Calculated properties

- 3C-GaP, H interstitial (H_i), charge state -1: r2SCAN meta-GGA H–P distance (4th to 6th nearest P atoms) 2.82 angstrom, H–P stretching force constant for the 4th to 6th nearest P atoms 0.8 eV/Å²
- zinc-blende AlP in F-43m, interstitial H, charge +1: r2SCAN meta-GGA distance between H and its nearest P neighbour 1.42 angstrom, distance between H and its nearest Al neighbour 1.87 angstrom, interatomic distance r(H–Al) to the 2nd through 3rd closest Al atoms 3.01 angstrom, interatomic distance r(H–Al) to the 4th closest Al atom 3.06 angstrom, separation of hydrogen from its 2nd nearest neighbouring phosphorus atom 3.10 angstrom